Simulation summary

Compound, Space group, Case, Method, Remark, Result
Cu₂Mn, "Cmcm, no. 63", -, r2SCAN, -, net magnetic moment 1.32 μB per atom
C₆H₅FN₂, "P-1, no. 2", under 4 GPa, GLLB-SC, -, computed band gap 4.90 eV
MgHgSn2P4, I-4, -, PBEsol, -, volume 24.9 Å³ per atom
NaAlSiSe4, I-4, on the lattice of NaAlSiS4, HSE06, doubtful, hole mass (harmonic mean over directions) 1.088 m_e
MnN₂Se₂, "P-3m1, no. 164", -1.5% (0001) biaxial strain, rev-vdW-DF2, -, volume 20.1 Å³ per atom
Zn₂CdMgO₄, "R3m, no. 160", -, MACE-MPA-0 (machine-learned potential), without LO-TO splitting, highest zone-center phonon frequency 551 cm⁻¹
TaNbV2GeSi, Pm, -, PBEsol, -, density of states within about 0.4 eV of the Fermi level 0.559 states/eV per atom
MgRuGa, Amm2, -, HSE06, -, volume 14.7 Å³ per atom